Calculated properties

Calculations on BaMgCd4Sb4 (P2/m) with r2SCAN yield a formation energy from the elements of -0.4 eV atom⁻¹.
Calculations on IrPtGeSi (Pm) ((001)-plane biaxial strain: -3%) with PBE yield a length of lattice vector a of 5.375 Å, a lattice parameter b of 3.530 Å, a lattice parameter c of 6.411 Å, a density ρ of 13.32 g/cm3, an average nearest-neighbor distance of 2.426 Å and a shortest Si–neighbor distance in the first coordination shell of 2.388 Å.
Calculations on NbVMn (Imma) with MACE-MPA-0 (machine-learned potential) yield a softest optical mode frequency at q = 0 (negative if unstable) of 150.6 cm⁻¹.
With LDA, we obtain for W2Nb3 (Fmmm) an average DOS within approximately ±0.2 eV of the Fermi level of 0.750 states/eV per atom.